First-principles data

Q: What does r2SCAN on r2SCAN+rVV10 geometries give for a Cl atom (bonded to Si; Cl-Si 2.21 Å; one of 2 alike) of intact adsorbed Si2Cl6 on Al₂O₃ (amorphous, 7.2 surface OH per nm²) (coverage 0.90 per nm²) (remark: one small patch, and a learned potential made the glass; the surface is metastable, as it has a lower form; a bond of the surface opens)?
A: The ground-state Bader charge of Cl is -0.74 e, the Bader atomic charge q(Cl) in the core-hole final state, hole charge counted is 0.01 e, the adsorbate's uptake of Bader electrons in response to core ionisation (overstates the charge transfer) is 0.10 and the range (max − min) of Cl 2p3/2 shifts over like atoms in the initial-state approximation is 0.19 eV.

Task: estimate the r2SCAN on r2SCAN+rVV10 geometries result for a Cl atom (bonded to Zr, and to Ir of the surface; one of 3 alike) of intact adsorbed ZrCl4 on bare Ir(111) (coverage 0.98 per nm²).
Answer: ground-state Bader charge of Cl -0.53 e, Bader atomic charge q(Cl) in the core-hole final state, hole charge counted -0.01 e, adsorbate's uptake of Bader electrons in response to core ionisation (overstates the charge transfer) 0.60 and range (max − min) of Cl 2p3/2 shifts over like atoms in the initial-state approximation 0.17 eV

Task: estimate the r2SCAN on r2SCAN+rVV10 geometries result for a Cl atom (in ClTi; bonded to Ti) of the adsorbed product of the step TiCl2* → TiCl* + Cl* (earlier: TiCl4 dissociates at its bond to Cl, then the fragment gives Cl to the face) on clean Ru(0001) (coverage 0.99 per nm²) (remark: the product may have lower forms).
Answer: ground-state Bader charge of Cl -0.65 e

Task: estimate the r2SCAN on r2SCAN+rVV10 geometries result for a Cl atom (in BCl2; bonded to B, and to 2 Hf of the surface) of reacted BCl3 (split into BCl2 (on Hf and O) and Cl (on Hf)) on bare m-HfO₂(001) surface (coverage 0.95 per nm²) (remark: the surface is metastable, as it has a lower form; other products may be lower).
Answer: ground-state Bader charge of Cl -0.66 e, Bader atomic charge q(Cl) in the core-hole final state, hole charge counted 0.04 e and adsorbate's uptake of Bader electrons in response to core ionisation (overstates the charge transfer) 0.25

Task: estimate the r2SCAN on r2SCAN+rVV10 geometries result for a Cl atom (in ClMoO2; bonded to Mo) of the adsorbed product of the step O-H* + MoO2Cl2 → O-MoO2Cl* + HCl on dimerized Ge(100) (2×1) fully covered by OH/H pairs, one per dimer, with the OH groups in line along one side of the row (coverage 0.78 per nm²) (remark: the product may have lower forms).
Answer: ground-state Bader charge of Cl -0.54 e

Q: What does r2SCAN on r2SCAN+rVV10 geometries give for a Cl atom (no bond to the surface; accepting 3 H bonds from N) of reacted HCl (split into Cl (with no bond to the surface) and H (on N)) on NH₂/NH-terminated β-Si₃N₄(10-10) with 4.5 NH₂ nm⁻² and 4.5 NH nm⁻² (coverage 0.76 per nm²) (remark: other products may be lower)?
A: The ground-state Bader charge of Cl is -0.81 e, the Bader atomic charge q(Cl) in the core-hole final state, hole charge counted is 0.02 e and the adsorbate's uptake of Bader electrons in response to core ionisation (overstates the charge transfer) is 0.17.

Q: What does r2SCAN on r2SCAN+rVV10 geometries give for a Cl atom (bonded to Ta, and to 2 Rh of the surface; one of 2 alike) of intact adsorbed TaCl5 on clean Rh(111) (coverage 1.01 per nm²)?
A: The ground-state Bader charge of Cl is -0.49 e, the Bader atomic charge q(Cl) in the core-hole final state, hole charge counted is -0.03 e and the adsorbate's uptake of Bader electrons in response to core ionisation (overstates the charge transfer) is 0.67.

Task: estimate the r2SCAN on r2SCAN+rVV10 geometries result for a Cl atom (bonded to 3 Mo of the surface) of the adsorbed product of the step HfCl4 → HfCl3* + Cl* on bare Mo(110) (coverage 0.89 per nm²) (remark: the product may have lower forms).
Answer: ground-state Bader charge of Cl -0.65 e, Bader atomic charge q(Cl) in the core-hole final state, hole charge counted -0.12 e and adsorbate's uptake of Bader electrons in response to core ionisation (overstates the charge transfer) 0.54

Q: What does r2SCAN on r2SCAN+rVV10 geometries give for a Cl atom (bonded to Al; accepting an H bond from O) of intact adsorbed AlCl on α-cristobalite SiO₂ (101) with silanol number α_OH = 4.9 nm⁻² (single silanols) (coverage 0.61 per nm²) (remark: at best metastable, as a reacted form is lower)?
A: The ground-state Bader charge of Cl is -0.83 e, the Bader atomic charge q(Cl) in the core-hole final state, hole charge counted is -0.03 e and the adsorbate's uptake of Bader electrons in response to core ionisation (overstates the charge transfer) is 0.15.

Task: estimate the r2SCAN on r2SCAN+rVV10 geometries result for a Cl atom (in Cl3Zr; bonded to Zr, and to Zn of the surface; one of 2 alike) of the adsorbed product of the step O-H* + ZrCl4 → O-ZrCl3* + HCl on hydroxylated (0001) slab of wurtzite ZnO (bridging OH: 5.6 nm⁻²) (coverage 0.92 per nm²) (remark: the slab has an unscreened polarization field; the product may have lower forms).
Answer: ground-state Bader charge of Cl -0.69 e, Bader atomic charge q(Cl) in the core-hole final state, hole charge counted 0.02 e, adsorbate's uptake of Bader electrons in response to core ionisation (overstates the charge transfer) 0.21 and range (max − min) of Cl 2p3/2 shifts over like atoms in the initial-state approximation 0.19 eV

Q: What does r2SCAN on r2SCAN+rVV10 geometries give for a Cl atom (in Cl2HMoO2; bonded to Mo; one of 2 alike) of reacted MoO2Cl2 (split into Cl2MoO (on H and Si) and O (on Si)) on Si(111):H with a single H on every topmost Si atom (coverage 0.87 per nm²) (remark: other products may be lower)?
A: The ground-state Bader charge of Cl is -0.57 e, the Bader atomic charge q(Cl) in the core-hole final state, hole charge counted is 0.06 e, the adsorbate's uptake of Bader electrons in response to core ionisation (overstates the charge transfer) is 0.31 and the range (max − min) of Cl 2p3/2 shifts over like atoms in the initial-state approximation is 0.13 eV.

Q: What does r2SCAN on r2SCAN+rVV10 geometries give for a Cl atom (in Cl3Si; bonded to Si; one of 2 alike) of reacted SiCl4 (split into Cl3Si (on Ni and Si) and Cl (on Si)) on bare NiSi(010), in the setting Pnma, whose b is the shortest axis (coverage 0.89 per nm²) (remark: the thin slab distorts; the surface is metastable, as it has a lower form; other products may be lower)?
A: The ground-state Bader charge of Cl is -0.73 e, the Bader atomic charge q(Cl) in the core-hole final state, hole charge counted is -0.04 e, the adsorbate's uptake of Bader electrons in response to core ionisation (overstates the charge transfer) is 0.57 and the range (max − min) of Cl 2p3/2 shifts over like atoms in the initial-state approximation is 0.09 eV.

Task: estimate the r2SCAN on r2SCAN+rVV10 geometries result for a Cl atom (in Cl3Ti; bonded to Ti; accepting an H bond from N; Cl-Ti 2.31 Å; one of 2 alike) of the adsorbed product of the step N-H* + TiCl4 → N-TiCl3* + HCl on TiN(111) with a full NH adlayer extending the nitrogen sublattice (coverage 1.08 per nm²) (remark: an idealized termination; the product may have lower forms).
Answer: ground-state Bader charge of Cl -0.61 e, Bader atomic charge q(Cl) in the core-hole final state, hole charge counted 0.02 e and adsorbate's uptake of Bader electrons in response to core ionisation (overstates the charge transfer) 0.58

Q: What does r2SCAN on r2SCAN+rVV10 geometries give for a Cl atom (bonded to Si; one of 3 alike) of gaseous trichloro(propyl)silane (Si(nPr)Cl3) (isolated molecule)?
A: The ground-state Bader charge of Cl is -0.75 e and the Bader atomic charge q(Cl) in the core-hole final state, hole charge counted is 0.04 e.

Q: What does r2SCAN on r2SCAN+rVV10 geometries give for a Cl atom (bonded to Si, and to In of the surface) of intact adsorbed Si2Cl6 on bare amorphous InGaZnO4 (coverage 0.86 per nm²) (remark: one small patch, and a learned potential made the glass; at best metastable, as a reacted form is lower)?
A: The ground-state Bader charge of Cl is -0.71 e, the Bader atomic charge q(Cl) in the core-hole final state, hole charge counted is -0.02 e and the adsorbate's uptake of Bader electrons in response to core ionisation (overstates the charge transfer) is 0.15.

Q: What does r2SCAN on r2SCAN+rVV10 geometries give for a Cl atom (bonded to Hf) of intact adsorbed HfCl4 on clean Cu(111) (coverage 1.14 per nm²)?
A: The ground-state Bader charge of Cl is -0.61 e, the Bader atomic charge q(Cl) in the core-hole final state, hole charge counted is 0.03 e and the adsorbate's uptake of Bader electrons in response to core ionisation (overstates the charge transfer) is 0.67.

Task: estimate the r2SCAN on r2SCAN+rVV10 geometries result for a Cl atom (bonded to Si, and to Ti of the surface; Cl-Si 2.17 Å, Cl-surface Ti 2.64 Å) of intact adsorbed Si2Cl6 on clean C54-TiSi₂(001) slab (coverage 0.64 per nm²) (remark: the thin slab distorts; the surface is metastable, as it has a lower form; partly dissociated, with a bond stretched by over 18%; at best metastable, as a reacted form is lower; a bond of the surface opens).
Answer: ground-state Bader charge of Cl -0.76 e, Bader atomic charge q(Cl) in the core-hole final state, hole charge counted -0.14 e and adsorbate's uptake of Bader electrons in response to core ionisation (overstates the charge transfer) 0.63

Q: What does r2SCAN on r2SCAN+rVV10 geometries give for a Cl atom (bonded to Mo, and to 2 W of the surface) of intact adsorbed MoO2Cl2 on clean W(110) (coverage 0.88 per nm²) (remark: partly dissociated, with a bond stretched by over 18%; at best metastable, as a reacted form is lower)?
A: The ground-state Bader charge of Cl is -0.62 e, the Bader atomic charge q(Cl) in the core-hole final state, hole charge counted is -0.08 e and the adsorbate's uptake of Bader electrons in response to core ionisation (overstates the charge transfer) is 0.62.

Q: What does r2SCAN on r2SCAN+rVV10 geometries give for a Cl atom (bonded to 2 Zr of the surface) of reacted SiMe3Cl (split into C3H9Si (on O) and Cl (on Zr)) on bare m-ZrO₂(-111) surface (coverage 0.75 per nm²) (remark: other products may be lower)?
A: The ground-state Bader charge of Cl is -0.72 e, the Bader atomic charge q(Cl) in the core-hole final state, hole charge counted is 0.01 e and the adsorbate's uptake of Bader electrons in response to core ionisation (overstates the charge transfer) is 0.24.

Task: estimate the r2SCAN on r2SCAN+rVV10 geometries result for a Cl atom (bonded to Si and Co of the surface) of reacted WCl5 (split into Cl2W (on Co and Si), 2 × Cl (on Si) and Cl (on Co and Si)) on bare CoSi2(111), ending in a Si-Co-Si trilayer (coverage 0.91 per nm²) (remark: other products may be lower).
Answer: ground-state Bader charge of Cl -0.64 e, Bader atomic charge q(Cl) in the core-hole final state, hole charge counted -0.07 e and adsorbate's uptake of Bader electrons in response to core ionisation (overstates the charge transfer) 0.49

Task: estimate the r2SCAN meta-GGA result for a Cl_{C} center in 4H-silicon carbide (4H polytype, charge -1, on the C site with 4 Si at 1.88 to 1.90 Å, atom: Cl with 4 Si at 2.19 to 2.65 Å, part of the defect).
Answer: ground-state Bader charge of Cl -0.88 e